Ni2SiO4 (Fd-3m) (-0.5% uniaxial strain along [111]) was studied in HSE06 hybrid DFT, where its magnetic moment equals 0.57 μB/atom.
Within GGA-PBEsol, Mn13Fe3 (Amm2) (+2.4% biaxial strain in the (100) plane, other dimensions held) (remark: doubtful) is found to have a magnetic moment of 0.04 μB/atom.
Within TM, PtPd3Ni4 (I4/mmm) is found to have a magnetic moment of 0.55 μB/atom.
CrSeS (P3m1, No. 156) was studied in r2SCAN+rVV10+SOC, where its magnetic moment equals 0.74 μB/atom.
Li2CrBr4 (C2/m, No. 12) ((010) plane strained biaxially by +1.6%) was studied in vdW-DF-C09, where its magnetic moment equals 0.00 μB/atom.
Mn2Au4Cu3 (C2/m, No. 12) was studied in DFT-LDA, where its magnetic moment equals 0.89 μB/atom.
Within GAM, CrNiF6 (R-3) (-2% biaxial strain in the (0001) plane) is found to have a magnetic moment of 0.00 μB/atom.
Ce2CN2O2 (P-3m1, No. 164) (using the Sm2CN2O2 cell parameters) was studied in r2SCAN meta-GGA, where its magnetic moment equals 0.29 μB/atom.